Simulation summary

Th3As2N2 (R-3m) | DFT (r2SCAN) | ΔE_f -1.81 eV atom⁻¹
RbGeICl2 (Cm) | r2SCAN+rVV10 | ΔE_f -1.30 eV atom⁻¹
MgMn8Si10O30 (P1) | DFT (r2SCAN) | ΔE_f -2.63 eV atom⁻¹
beta-BiI (C2/m) | r2SCAN+rVV10 | ΔE_f -0.33 eV atom⁻¹; vs observed: formation enthalpy -13.33 kcal/mol (298 K)